First-principles data

TiAl2 (space group Cmmm), at 4.5 GPa
functional: HSE06
density of electronic states g(E) within roughly 0.2 eV on either side of the Fermi level: 0.285 states/eV per atom

Pd4MgSr2Sb3 (space group P-4m2)
functional: r2SCAN
density of electronic states g(E) within roughly 0.2 eV on either side of the Fermi level: 0.394 states/eV per atom

C9H7N3OTe (space group P-1)
functional: r²SCAN+D3(BJ)
harmonic average of the effective mass of holes over crystal directions: 2.123 m₀

Mo4N3 (space group I4/mmm)
functional: RPA@r²SCAN
enthalpy of formation: -0.19 eV atom⁻¹

Fe5ZrB2 (space group Immm)
functional: r2SCAN
enthalpy of formation: -0.29 eV atom⁻¹

ZrHfCu4Se6 (space group Pm), ε_[010] = -0.8%, uniaxial
functional: r²SCAN+D3(BJ)
strain energy: 0.552 meV per atom
uniaxial stress σ (positive in tension): -0.954 GPa

NiCo5Ir (space group Cmcm)
functional: r2SCAN
density of electronic states g(E) within roughly 0.4 eV on either side of the Fermi level: 0.905 states/eV per atom
spin polarisation in the vicinity of the Fermi level: -50.71 %
maximum local spin moment: 2.010 Bohr magnetons

CoPt6Ni (space group P4/mmm)
functional: LDA
enthalpy of formation: -0.05 eV atom⁻¹

C5H9NO3S (space group P1)
functional: DD-r²SCANH
computed electronic band gap: 7.65 eV

K2SI3Br3 (space group Fmm2)
functional: HSE06
computed electronic band gap: 1.52 eV

AlFeCo (space group I4mm)
functional: SevenNet-l3i5 (machine-learned potential)
remark: doubtful: it relaxed to a cell whose proportions differ from the given one's by over 8%
C44: 97.83 GPa
Poisson's ratio νH in the Hill approximation: 0.390

La6InPb2 (space group P-62m)
functional: r2SCAN
enthalpy of formation: -0.57 eV atom⁻¹

AlCuZr2 (space group P4/mmm)
functional: SOGGA
remark: without LO-TO splitting
highest phonon wavenumber at q = 0 (without LO–TO splitting): 303 cm-1

SiCl2F3I (space group Cmce), at 2 GPa
functional: HSE06+D3(BJ)
computed electronic band gap: 3.34 eV

UO2Br (space group Cmcm), ε_[100] = +1.6%, uniaxial
functional: MACE-MPA-0+D3(BJ) (machine-learned potential)
strain energy: 5.274 meV per atom
uniaxial stress σ (positive in tension): 5.073 GPa

PbSn3Pd8 (space group Pm), ε_[100] = -3%, uniaxial
functional: PBEsol
atomic volume: 16.6 Å3/atom

SnGaPu (space group P6/mmm)
functional: SevenNet-0 (machine-learned potential)
atomic volume: 23.1 Å3/atom

HfBi2PbO6 (space group R3)
functional: HSE06
enthalpy of formation: -1.82 eV atom⁻¹

GaScY2N4 (space group Fmmm)
functional: MACE-MPA-0 (machine-learned potential)
polycrystalline transverse sound velocity: 3.972 km s⁻¹
ΘD (elastic): 563.5 K

C14H8Fe2N6O4S4 (space group P-1), at 8 GPa
functional: r²SCAN+D3(BJ)
maximum local spin moment: 1.829 Bohr magnetons

Ga2Cu2PtCoZr2 (space group P-4m2)
functional: MACE-MPA-0 (machine-learned potential)
remark: doubtful: it relaxed to a cell whose proportions differ from the given one's by over 8%
compression modulus: 154 GPa

MgC2 (space group P42/mnm)
functional: r²SCAN+rVV10
computed electronic band gap: 2.81 eV

Fe2SmC2 (space group I4/mmm), biaxial ε∥ = +3%, (100) plane
functional: MACE-MPA-0 (machine-learned potential)
atomic volume: 12.2 Å3/atom

Nb4CrCuB4 (space group P4/m)
functional: SCAN+rVV10
remark: doubtful: it includes the strain energy of another functional's geometry
enthalpy of formation: -0.59 eV atom⁻¹